DFT results

Task: estimate the PBE result for cubic InRh2Ce (Fm-3m, no. 225).
Answer: magnetization M 0.1 μB per atom

Task: estimate the r2SCAN result for cubic CuFe2Si (F-43m, no. 216).
Answer: magnetization M 0.0 μB per atom

Q: What does r2SCAN give for rhombohedral Sr4Ni2O11As2 (R-3m, no. 166)?
A: The magnetization M is 0.0 μB per atom.

Q: What does r2SCAN give for cubic Y4BaSb12 (Im-3, no. 204)?
A: The magnetization M is 0.0 μB per atom.